Computed values

Formula & Symmetry & System & Method & Remark & Result \\
\hline
Mo1 Te4 Ti1 & No. 187 & under biaxial strain of -3% in the (0001) plane & DFT (LDA) & - & N(E) within ~0.2 eV of E$_{F}$ 0.413 states/eV per atom \\
Hg1 Se1 Sn2 Te2 & No. 156 & - & rSCAN & doubtful: it includes the strain energy of another functional's geometry & formation energy from the elements -0.21 eV/atom \\
β-pearl ash & - & [010] axis strained uniaxially by +1.5% & HSE06@PBE & - & computed energy band gap 5.89 eV \\
RbSrBr2I & P4/mmm & - & PET-OMAD-S (machine-learned potential) & - & formation energy from the elements -1.93 eV/atom \\
hafnium(IV) silicate & No. 3 & [010] axis strained uniaxially by -1.5% & DFT-PBE & doubtful & hole eff. mass (directional harmonic avg.) 3.040 m_e \\
NbWMo & P3m1 & - & DFT (r2SCAN) & - & N(E) within ~0.2 eV of E$_{F}$ 0.462 states/eV per atom; mean Fermi velocity ⟨v$_{F}$⟩ 8.083 10⁵ m/s \\
Cu1 Ir1 & No. 187 & - & DFT (LDA) & without LO-TO splitting & maximum zone-center phonon frequency (no LO-TO splitting) 256 cm^-1 \\
Hf1 N3 Nb1 Ti1 & No. 164 & - & DFT (r2SCAN) & - & atomic volume 10.6 Å³ per atom \\
BaPt5 & P6/mmm & +1.5% biaxial strain in the (0001) plane, other dimensions held & SevenNet-0 (machine-learned potential) & - & energy difference ΔE with respect to the unstrained lattice 7.691 meV atom⁻¹; average of the two in-plane principal stresses (tension taken as positive) 3.914 GPa \\
Ge2 Si1 Sn1 & No. 166 & under biaxial strain of +0.75% in the (0001) plane & DFT-PBE & - & atomic volume 26.1 Å³ per atom \\
Ga6 In2 S3 Se5 & No. 156 & under biaxial strain of -1.5% in the (0001) plane & PET-OMat-S+D3(BJ) (machine-learned potential) & - & atomic volume 23.9 Å³ per atom \\
O6 Pb1 Sn1 Sr1 Ti1 & No. 123 & - & MACE-MPA-0 (machine-learned potential) & - & atomic volume 13.2 Å³ per atom \\
Fe1 Mn1 Pt6 & No. 225 & - & DFT (r2SCAN) & - & atomic volume 14.8 Å³ per atom \\
S3 Se5 Sn4 & No. 8 & [001] axis strained uniaxially by +3% & PBE+D3(BJ) & - & wavenumber of the lowest-lying optical phonon at the Brillouin zone centre (negative if imaginary) 58.72 cm^-1 \\
PtPdNi2Si4 & Pm & +1.5% uniaxial strain along [010] & DFT-PBE & - & longest Pd–neighbour distance in the first coordination sphere 2.826 angstrom; ⟨ε$_{⊥}$⟩ -0.574 % \\
C4 Co1 Sc3 & No. 71 & under biaxial strain of -1% in the (001) plane & DFT (LDA) & - & N(E) within ~0.2 eV of E$_{F}$ 0.398 states/eV per atom \\